According to PBEsol (partly with r2SCAN force constants) + T-matrix and Boltzmann transport, Ta on Al's site in wurtzite AlN (P63mc) (charge +1, 1 unpaired electron, no free-carrier scattering, 1e20 defects/cm³, averaged over directions) (remark: the same calculation in r2SCAN missed its lab check on dopants that give free carriers; the defect's scattering is probably a little low; leaves out scattering by the defect's spin or reorientation; from a small supercell, whose images affect the defect strongly; the force constants are rough; sensitive to a small gap between the defect's levels) has a κ_ph at T = 200 K of 115 W m⁻¹ K⁻¹, a κ_ph at T = 400 K of 79.8 W m⁻¹ K⁻¹ and a κ_ph at T = 600 K of 60.4 W m⁻¹ K⁻¹.